compound, space group, functional, 1D u_rms(K) at 298 K [Å], 1D u_rms(S) at 298 K [Å], 1D u_rms(O) at 298 K [Å]
K2S2O5, P21/m, r²SCAN, 0.153, 0.139, 0.183